Calculated properties

With r2SCAN, we obtain for Al substituting for Pt in Ba4PtPd2 in I-42d (1 in 4) a lattice parameter a of 9.841 Å, a c of 9.806 Å, a mean distance between the dopant and its 8 nearest neighbours of 3.504 Å and a ΔV/V (per-atom volumes) of 2.050 %.

With evGW0@r2SCAN, we obtain for S substituting for Te (site 2 of 3) in Zn2SeTe in Cm (1 in 9) a calculated largest gap near E_F of 2.082 eV and a calculated ε(lowest unoccupied) − ε(highest occupied) of 2.082 eV. As measured, undoped ZnSe0.5Te0.5 (alloy, F-43m) has a band gap of 2.3 eV.

With WC, we obtain for a (101̄0) slab of Y₃Au₂Ag₃ in P6̄2m, No. 189 (6.4 Å film) (remark: doubtful: it includes the strain energy of another functional's geometry) a surface energy of 1.65 J/m^2.

Calculations on a neutral In vacancy in InAsO4 in Cmcm (36-atom cell, from the pure elements) with HSE06 (remark: doubtful) yield a formation energy E_f of 10.01 eV.

With vdW-DF3-opt2, we obtain for a (001) slab of Nb₅In₂ in C2/m, No. 12 (14.7 Å film) a calculated band gap of 0.00 eV.

With PBEsol+DMFT, we obtain for Li substituting for Pd in PdAu₃ in P6₃/mmc, No. 194 (1 in 6) a largest local d moment surviving at long times in the paramagnet of 0.012 Bohr magnetons and a maximum equal-time d-shell moment of 0.622 Bohr magnetons.

Calculations on the (001) surface of AuSnSb in P213 (13.3 Å film) with TM yield a work function φ of 4.33 eV.

Calculations on a (0001) slab of C40 tantalum digermanide in P6₄22, No. 181 (11.2 Å film) with PBEsol yield a work function φ of 4.39 eV.

With LDA, we obtain for Co substituting for Cu in LaCu₂Sb₂Se₂O₄ in I4/mmm, No. 139 (1 in 8) an electronic density of states near the Fermi level (within about 0.4 eV) of 0.344 states/eV per atom, a total magnetic moment per cell of 0.000 Bohr magnetons and a highest spin moment of any atom of 0.000 Bohr magnetons.

Calculations on Ti₆V₂FePt₃N₃ in C2/m, No. 12 with HSE06 yield a net magnetization of 0.37 μB per atom.

Calculations on CsSnTe₂S in P1̄, No. 2 with PBEsol yield a lattice parameter a of 7.244 Å, a b of 7.861 Å and a c of 8.031 Å.

Calculations on a neutral missing O atom in pyrite-type cadmium peroxide (24-atom cell) with MS1 yield a calculated largest gap near E_F of 1.380 eV and a calculated ε(lowest unoccupied) − ε(highest occupied) of 1.380 eV.